orthorhombic La2Ta3NbIr4 (No. 21) by r²SCAN → mean Nb–neighbor distance (4 nearest neighbors) 2.586 Å